DFT results

compound  symmetry  system  functional  remark  result
Am1 Br1 O1  -  Y dopant on an Am site in a sheet, 25% Y  PBEsol+U  doubtful  density of states within about 0.4 eV of the Fermi level 0.001 states/eV per atom
tetragonal Ca1 Ir2 Si2 Sr1  #99  neutral Sr vacancy, 24-atom cell  PBEsol  -  density of states within about 0.4 eV of the Fermi level 0.484 states/eV per atom
BaSnCuSe3  P21/m  -  PBEsol  -  density of states within about 0.4 eV of the Fermi level 0.439 states/eV per atom
trigonal Nb2 S7 Te1 W2  #156  -  GFN1-xTB (tight binding)  -  density of states within about 0.4 eV of the Fermi level 0.562 states/eV per atom
CuAu-type NbIr  -  Na dopant on an Ir site, 1 in 16  r2SCAN+SOC  -  density of states within about 0.4 eV of the Fermi level 0.727 states/eV per atom
hexagonal Ca3 N1  #193  -  r2SCAN+D3(BJ)-ATM  -  density of states within about 0.4 eV of the Fermi level 0.482 states/eV per atom
rhombohedral Al1 Mg1 Y4 Zn2  #166  Sc dopant on an Y site (14-fold site), 1 in 16  r2SCAN+SOC  -  density of states within about 0.4 eV of the Fermi level 0.760 states/eV per atom
Si6C5Ge  P-4m2  -  rSCAN  doubtful: the cell's symmetry or starting geometry may have kept it from a lower structure  density of states within about 0.4 eV of the Fermi level 0.111 states/eV per atom
orthorhombic Pt1 Sr1 Zn1  #62  Cd dopant on a Zn site, 12.5% Cd  r2SCAN+SOC  -  density of states within about 0.4 eV of the Fermi level 0.324 states/eV per atom
MgSc2InN  P4/mmm  -  MS-PBEl  -  density of states within about 0.4 eV of the Fermi level 0.211 states/eV per atom
hexagonal N3 Rh1 Sr3  #176  -  HSE06  -  density of states within about 0.4 eV of the Fermi level 0.156 states/eV per atom
tetragonal Mo1 O5 V1  #85  Fe dopant on a vanadium site, 1 in 4  rVV10  doubtful: the moment doesn't fit the electron count, so bands are partly filled on this k-mesh  density of states within about 0.4 eV of the Fermi level 0.171 states/eV per atom; spin polarisation near the Fermi level 35.90 %; net spin moment of the cell 6.772 μB; largest spin moment on one atom 3.510 μB
Zr5V2C2N5  P1  neutral N vacancy (site 3 of 5), 28-atom cell  LDA  doubtful: the cells may differ in a second way, such as a distortion that only some of them made, so their differences needn't come from the stated change  density of states within about 0.4 eV of the Fermi level 0.383 states/eV per atom
Y6In2N  Fm-3m  -  vdW-DF-cx  doubtful  density of states within about 0.4 eV of the Fermi level 0.749 states/eV per atom
trigonal Hf1 Se6 Ta1 Zr1  #156  -  HSE06+D3(BJ)  -  density of states within about 0.4 eV of the Fermi level 0.223 states/eV per atom
CuAl2O4 spinel  -  -  AM05  -  density of states within about 0.4 eV of the Fermi level 0.500 states/eV per atom; spin polarisation near the Fermi level -65.31 %; largest spin moment on one atom 0.630 μB
Pd20Te7  R-3  -  vdW-DF3-opt2  -  density of states within about 0.4 eV of the Fermi level 0.464 states/eV per atom
Heusler MnCo2Ge  -  Fe dopant on a Co site, 1 in 16  PBEsol  -  density of states within about 0.4 eV of the Fermi level 0.441 states/eV per atom; spin polarisation near the Fermi level 65.79 %; net spin moment of the cell 39.01 μB; largest spin moment on one atom 2.971 μB
orthorhombic Hg1 S2 Te1 Zn2  #44  In dopant on a Hg site, 1 in 5  PBEsol  -  density of states within about 0.4 eV of the Fermi level 0.106 states/eV per atom
LaV2Si2C  P4/mmm  neutral Si interstitial, 24-atom cell  r²SCAN  -  density of states within about 0.4 eV of the Fermi level 0.583 states/eV per atom
tetragonal Cr2 Nb1  #141  -  r²SCAN  -  density of states within about 0.4 eV of the Fermi level 1.033 states/eV per atom
orthorhombic Ge1 Mo1 Si7 W3  #44  Nb dopant on a W site (next to 1 Ge and 9 Si), 1 in 9  vdW-DF3-opt2  -  density of states within about 0.4 eV of the Fermi level 0.190 states/eV per atom
tetragonal Ge5 Mo3 Si3 W1  #99  neutral Ge-on-Si antisite defect (next to 1 Ge, 1 Mo, 4 Si and 4 W), 48-atom cell  r2SCAN+SOC  -  density of states within about 0.4 eV of the Fermi level 0.166 states/eV per atom
MnFe6Ge  P-6m2  neutral O interstitial, 24-atom cell  PBEsol  doubtful  density of states within about 0.4 eV of the Fermi level 1.080 states/eV per atom; spin polarisation near the Fermi level -8.79 %; net spin moment of the cell 17.83 μB; largest spin moment on one atom 2.018 μB